Simulation summary

DFT-r2SCAN predicts that the (0 1 0) face of Ag2ZnSiSe3S (Cm, No. 8) has an adsorption energy of CO by r2SCAN of -0.45 eV, an adsorption energy of NH3 by r2SCAN of -1.30 eV and an adsorption energy of CO less that of NH3 by r2SCAN of 0.85 eV.